Within harmonic transition-state theory on RPBE//rev-vdW-DF2, loss of one Br atom from adsorbed MoBr₄ to the surface, forming MoBr₃* and Br*, on Si-terminated MoSi₂(112) in the tetragonal phase (remark: it probably has a faster way to split) is found to have a log10 of the forward rate constant in s⁻¹ (200 °C) of 13.0, a log10 of the forward rate constant in s⁻¹ (300 °C) of 12.9, a log10 of the forward rate constant in s⁻¹ (400 °C) of 12.8, a log10 of the backward rate constant in s⁻¹ (300 °C, per site at unit coverages) of -6.4 and a log10 of the reaction probability per collision from the gas (300 °C) of 0.0.

An Oᵢ center in AlN (charge -1, spin 1/2, about Cs symmetry, nucleus: Al with 1 O at 1.73 Å and 3 N at 1.88 Å, 3.14 Å from the atom with the most spin) was studied in PBEsol on HSE06 geometries (remark: this charge is never the stable one; the isotropic part lacks core polarization), where its isotropic ²⁷Al hyperfine coupling a equals -7.49 MHz and its axial ²⁷Al hyperfine coupling b (A∥ = a + 2b) equals 1.12 MHz.

Within RPBE-D3//r²SCAN+rVV10, atomic Br adsorbed on hydroxylated anatase TiO2(001), with 4.7 terminal OH per nm² (coverage 0.78 per nm²) (remark: not checked against measurements; the real surface's reconstruction is left out) is found to have an adsorption energy (negative if bound) of -0.50 eV and an adsorption energy (against half a free Br2 molecule) of 0.62 eV.

Within GGA-PBEsol, the band of the bend of SiH bonded to three Si (2 modes per cell) at the reacting site after the step H2O(g) → OH* + H* (at the two atoms of one dimer (bare Si and bare Si)) on clean Si(001)-(2×1) surface (cell area 2.4 nm²) (remark: not checked against measurements; the product may have lower forms) is found to have an infrared intensity (per cell, field normal to the surface) of 0.5 km/mol.

An In atom (with a share of the trapped electrons; neighbours O at 2.15, 2.17, 2.17, 2.21 and 2.38 Å; nearest metal Ga at 2.53 Å; 4.04 Å from the defect) at interstitial H (charge -1; as a hydroxyl; nearest metals Ga at 2.4 Å, Ga at 2.4 Å, Zn at 2.5 Å, In at 3.1 Å and In at 3.2 Å) in a-InGaZnO₄ cooled at a rate of 3 × 10¹² K/s was studied in r²SCAN (remark: such values missed their lab check, which had only other elements; a learned potential made the glass; metals trap two of the electrons, and in HSE06 such forms are almost never as stable as charge +1; includes a lasting rearrangement of the glass; the sign means little, as η is near 1), where its quadrupole coupling C_Q of ¹¹⁵In equals 285 MHz and its field-gradient asymmetry η equals 0.99.

Within PBEsol on HSE06 geometries, a nearest-neighbor F(O)–V(Si) pair in quartz (SiO₂) in #154 (-2 charge state, S = 1/2, symmetry close to C1) (remark: HSE06, which gave the structure, may spread the hole too far) is found to have a net spin on all the F atoms of 0.00 electrons, a net spin on all the O atoms of 0.97 electrons and a net spin on all the Si atoms of 0.03 electrons.

A nearest-neighbor Zr(Al)–V(Al) pair in Al (in the most stable geometry along its diffusion pathway) was studied in r²SCAN (remark: the same calculation in PBEsol missed its lab check), where its lowest principal value of the elastic dipole (positive if it expands the crystal) equals 1.9 eV, its middle principal value of the elastic dipole (positive if it expands the crystal) equals 3.4 eV and its highest principal value of the elastic dipole (positive if it expands the crystal) equals 3.4 eV.

Within r²SCAN+rVV10, HfO₂:Gd (Pca2₁, 6.25% cation-site substitution, 1.56% of O sites vacant for charge balance) ((001) film, biaxial strain ε = -2%, one quasi-random cation arrangement in a Hf₃₀Gd₂O₆₃ cell) is found to have an effective coordination number of Gd of 6.4, a mean bond length of Gd of 2.275 Å, an effective coordination number of Hf of 6.7, a mean bond length of Hf of 2.114 Å, an effective coordination number of O of 3.4 and a mean bond length of O of 2.117 Å.

A Sb(In) center in InP (neutral, defect concentration 1 × 10²⁰ cm⁻³) was studied in HSE06 (partly with r²SCAN force constants) + T-matrix and Boltzmann transport (remark: the same calculation in r2SCAN missed its lab check; from a small supercell, whose images affect the defect strongly; the force constants are rough), where its lattice thermal conductivity at 200 K equals 24.1 W/(m K), its lattice thermal conductivity at 400 K equals 14.8 W/(m K) and its lattice thermal conductivity at 600 K equals 10.6 W/(m K).

the reaction CH4* → CH3* + H* on Al-terminated θ-CuAl2(001) precovered with 4.1 CH3 per nm² (1.46 nm² cell) was studied in rev-vdW-DF2 (remark: not checked against measurements; the surface itself rearranges), where its reaction energy (each species adsorbed separately) equals 0.20 eV.

Within r²SCAN-D4//ωB97X-D3(BJ), the gas-phase dissociative ionization e⁻ + Ti(OMe)3(SMe) → Ti(OMe)3 + SMe⁺ + 2 e⁻ (remark: not checked against measurements) is found to have a thermochemical threshold energy at 0 K of 12.13 eV.

diffusion of the Si self-interstitial along the coincidence interface of B20 CoSi(001) with Ru(0001) (matched at 5:15 surface cells, rotated by 11.6°, Ru strained by 2.5% and -1.4%) was studied in r²SCAN (remark: this method missed its lab check; an idealized interface; the host has moments that may be an artifact; not relaxed in its magnetic state; the defect's lowest form includes an antisite, and might come apart; the interface was relaxed in a higher electronic state), where its segregation energy from the same defect in bulk CoSi (negative if bound) equals -5.00 eV.